Simulation summary

At the r2SCAN meta-GGA level, KPd2Se3 (space group R-3m) shows an electronic contribution to the dielectric constant of 10.93.

At the r2SCAN meta-GGA level, anti-K2NiF4-type Ba4Bi2O shows a magnetic moment of 0.0 μB per atom.